Formula & System & Theory & Average distance between the defect B atom and 3 neighboring C atoms [Å] \\
\hline
4H-silicon carbide & B interstitial, 4H host, defect with charge +1 and trigonal C3v symmetry & PBEsol at r2SCAN's lattice & 1.727 \\